Calculated properties

wurtzite AlN in P63mc, S on N's site next to Zr on Al's site, charge -1, spin 1/2, about C1 symmetry, nucleus: Al with 4 N at 1.82 to 1.91 Å, 3.12 Å from the atom with the most spin by DD-PBE0 on HSE06 geometries (remark: the ground state is unsure; the isotropic part lacks core polarization) -> isotropic component of the aluminum-27 hyperfine interaction 7.91 MHz, ²⁷Al anisotropic hyperfine constant b (A∥ = a + 2b) 1.03 MHz